{"formula": "m-HfO2 (110) slab in vacuum (P21/c, 8 cation layers)", "case": "with 1 HCl taken up on each face per 38 Å² cell", "xc": "LDA on r²SCAN+rVV10 geometries", "remark": "not checked against measurements; sensitive to the arrangement of H", "magnitude of the difference between its faces' vacuum levels [eV]": 0.00}
{"formula": "m-ZrO2 (001) slab in vacuum (P21/c, 6 cation layers)", "case": "with 4 H2O taken up on each face per 27 Å² cell", "xc": "r²SCAN+rVV10", "remark": "not checked against measurements; some molecules are loosely bound and turn easily; sensitive to the arrangement of H", "magnitude of the difference between its faces' vacuum levels [eV]": 0.01, "change in ionisation energy from the bare film (from the bulk band edge, mean of both faces) [eV]": -0.79}
{"formula": "a free-standing (110) film of 6 cation layers cut from tetragonal (P42/nmc) Hf0.5Zr0.5O2", "case": "indexed on a 3.6 × 3.6 × 5.2 Å cell, Hf and Zr in alternate planes, with 2 HF taken up on each face per 26 Å² cell", "xc": "HSE06 on r²SCAN+rVV10 geometries", "remark": "not checked against measurements; it may have no barrier to the lower form; sensitive to the arrangement of H; only metastable", "magnitude of the difference between its faces' vacuum levels [eV]": 0.00, "change in ionisation energy from the bare film (from the bulk band edge, mean of both faces) [eV]": -0.60}
{"formula": "unsupported 10-cation-layer slab model of the rutile (P42/mnm) TiO2 (001) surface", "case": "2×2 cell, with 12 H2O taken up on each face per 84 Å² cell", "xc": "r²SCAN on r²SCAN+rVV10 geometries", "remark": "not checked against measurements; some molecules are loosely bound and turn easily; sensitive to the arrangement of H", "magnitude of the difference between its faces' vacuum levels [eV]": 0.03}